Computed values

formula	symmetry	functional	result
Sc4PdPt3	P4/mmm, tetragonal	r2SCAN meta-GGA	D(EF) 0.56 per eV per atom
LaRh2GaSn	P4/nmm	r2SCAN meta-GGA	calculated SOC-corrected band gap 0.00 eV